DFT results

Ru(0001) (clean surface), reaction [C4H10Si]* + Ru(tmm)(CO)3 → [C4H10Si]Ru(tmm)(CO)2* + CO (Ru(tmm)(CO)3 = tricarbonyl(trimethylenemethane)ruthenium) at a full inhibitor layer of butylsilane (bound by SiH3(nBu) → SiC4H10* + H2; 6.3 per nm²), lateral cell area: 1.57 nm² by rev-vdW-DF2//r2SCAN+rVV10 (remark: not checked against measurements; from a constrained structure, not a true saddle; the reference layer relaxed to a lower form) → transition-state energy (relative to the separated reactants) 9.18 eV, activation barrier (from the adsorbed state) 9.49 eV
bare Pnma-NiSi(010) (b < a, c), reaction Ru(tmm)(CO)3 → Ru(tmm)(CO)2* + CO* (Ru(tmm)(CO)3 = tricarbonyl(trimethylenemethane)ruthenium) at a full inhibitor layer of butanethiol (bound by BuSH → C4H9S* + H*; 4.4 per nm²), less one molecule per cell,, supercell area 1.13 nm², p_gas = 10 Pa by transition-state theory on optB88-vdW//r2SCAN+rVV10 (remark: not checked against measurements; the product can fall back, so it assumes a further step that takes 1 s; the reference layer relaxed to a lower form; the slab has a lower form; with estimated vibrations) → log10 of the net rate per site in s⁻¹, ignoring competing reactions (150 °C) -25.0, log10 of the net rate per site in s⁻¹, ignoring competing reactions (250 °C) -21.2, log10 of the net rate per site in s⁻¹, ignoring competing reactions (350 °C) -20.1
Mo(110) (clean surface), AlCl3 adsorbed on a full inhibitor layer of aniline (bound by aniline → C6H6N* + ½ H2; 2.6 per nm²), less one molecule per cell,, lateral cell area: 1.54 nm² by r2SCAN+rVV10 (remark: not checked against measurements) → molecular adsorption energy (negative if bound) -3.31 eV
amorphous Ta2O5 with 4.7 OH per nm², carrying the product of O-H* + Ru(acac)2(CO)2 → O-Ru(acac)(CO)2* + Hacac, H2 adsorbed, supercell area 1.27 nm², p_gas = 10 Pa by transition-state theory on HSE06-D3(BJ)//r2SCAN+rVV10 (remark: not checked against measurements; one patch of a glass that a learned potential made; the precursor's own reaction is doubtful; the reference surface relaxed to a lower form; the slab has a lower form) → log10 of the equilibrium fractional coverage by the intact molecule, ignoring reactions (250 °C) -7.0
clean TiN(100), MoCl5 adsorbed on a full inhibitor layer of methanesulfonic acid (bound by MeSO3H → CH3SO3* + ½ H2; 5.6 per nm²), less one molecule per cell,, lateral cell area: 1.78 nm² by transition-state theory on optB88-vdW//r2SCAN+rVV10 (remark: not checked against measurements; each molecule is taken to wait as the bound ion; the adsorbed precursor is ionized, so this holds only at about one per cell; with estimated vibrations) → Arrhenius activation energy of molecular desorption (400 °C) 1.29 eV, log10 of the rate constant of molecular desorption in s⁻¹ (250 °C) 4.4, log10 of the rate constant of molecular desorption in s⁻¹ (400 °C) 7.2, log10 of the rate constant of molecular desorption in s⁻¹ (550 °C) 8.9
OH-terminated amorphous SiO2 (4.1 OH nm⁻²), tricarbonyl(trimethylenemethane)ruthenium adsorbed on a full inhibitor layer of phenol (bound by phenol + OH* → C6H5O* + H2O; 4.1 per nm²), lateral cell area: 1.45 nm² by rev-vdW-DF2//r2SCAN+rVV10 (remark: not checked against measurements; one patch of a glass that a learned potential made; the slab has a lower form) → molecular adsorption energy (negative if bound) -0.44 eV
hydroxylated hexagonal La2O3(0001), with 10.0 OH per nm², reaction [C6H6N]* + MoO2Cl2 → Cl* + [C6H6N]MoO2Cl at a full inhibitor layer of aniline (bound by aniline + OH* → C6H6N* + H2O; 3.3 per nm²), less one molecule per cell,, 1.20 nm² cell by optB88-vdW//r2SCAN+rVV10 (remark: not checked against measurements; the slab has a lower form; the surface has many forms, and lower ones may exist) → reaction energy (from the separated reactants to the separated products) -0.78 eV
Cu2O(100) with 5.6 bridging OH per 100 Å² (model for the native oxide on copper), reaction Ru(EtCp)2 → C14H17Ru* + H* (by C-H scission, and then H2O leaves to the gas; Ru(EtCp)2 = bis(ethylcyclopentadienyl)ruthenium) at a full inhibitor layer of 3-hexyne (bound by hexyne + H* → C6H11*; 2.8 per nm²), lateral cell area: 1.43 nm² by rev-vdW-DF2//r2SCAN+rVV10 (remark: not checked against measurements; from a constrained structure, not a true saddle; the highest top is that of the by-product's leaving) → transition-state energy (relative to the separated reactants) 1.88 eV, activation barrier (from the adsorbed state) 2.51 eV, energy of an earlier top, at which the bonds change (relative to the separated reactants) 1.61 eV